HfSn2 [No. 140] / DFT-r2SCAN / lowest zone-center optical phonon frequency (negative if imaginary): 58.64 cm⁻¹
BSeCl [Amm2], +2% uniaxial strain along [010] / DFT (LDA) / lowest zone-center optical phonon frequency (negative if imaginary): 55.61 cm⁻¹
Hf3TaPt8 [Immm] / DFT-r2SCAN (remark: doubtful: the cell and its end members may not have kept one structure) / formation energy referenced to the I4/mmm phases of HfPt2 and TaPt2: -11.30 meV per atom
ZrPd6In [No. 123] / PET-OMat-S (machine-learned potential) / K0: 151 GPa
LiAlS2 [No. 122] / PET-OMat-S (machine-learned potential) / C44: 35.59 GPa / VRH Poisson's ratio: 0.276 / longitudinal sound speed in the polycrystalline material: 6.199 km/s / vt (polycrystal): 3.447 km/s / θD from the mean sound velocity: 420.4 K
ZrSe [No. 129] / PET-OMAD-S (machine-learned potential) / V/N: 20 Å³/atom
ordered Sc0.5In0.25Ga0.25N [No. 10] / N12 / ΔEf: -0.7 eV/atom
ordered In0.2Sc0.2Ga0.2Al0.4N [No. 8] / r2SCAN+D3(BJ)-ATM+SOC (remark: doubtful: it includes the strain energy of another functional's geometry) / ΔEf: -1.1 eV/atom